crystal  symmetry  case  method  remark  result
monoclinic PbNa2GeSe4  Cm, #8  Pb_Se[0] (site 2 of 3), calculated in a cell of 32 atoms  HISS  -  calculated largest E_g near the Fermi energy 0.989 eV; calculated energy of the lowest unoccupied state relative to the highest occupied state 0.989 eV
tetragonal Al4ZnNi2Hf  I4/mmm, #139  W_Hf, 1/4 substitution  r²SCAN+SOC  doubtful: it includes the strain energy of another functional's geometry  substitutional energy 1.22 eV